DFT results

r2SCAN+rVV10 gives the reaction Si-O + NH3 → Si-NH2 + H-O of one molecule with one Si-O bond in borosilicate glass with an atomic ratio B:Si = 4:15 (modeled as Si<sub>30</sub>B<sub>8</sub>O<sub>72</sub>) (in the product state after cleavage of one typical Si–O bond (length 1.61 Å, Si–O–Si angle 144°, Si center bound to 4 O, departing O to 2 Si)) (remark: the glass is a bond-switching model) an attacked-Si Bader charge of 3.24 e, a Bader charge of the leaving oxygen of -1.45 e, a q<sub>Bader</sub>(N of the molecule) of -1.67 e and a partial charge (Bader) on the transferred H of 0.66 e.
HISS predicts that oxygen vacancy (V_O) in the vicinity of the HfSiO<sub>4</sub>/Si(001) interface (2.9 Å into the amorphous HfSiO4 from interface 2, the lower (001) face of Si against HfSiO4, at a site bonded to 3 Hf, Fermi level at the VBM of Si, against O2 molecules) (remark: one site in one model; includes a wider rearrangement of the stack; the carrier is trapped on other atoms nearby; not converged with the cell's size; not checked against measurements) has a defect formation energy E<sub>f</sub> for q = +1 of 5.12 eV.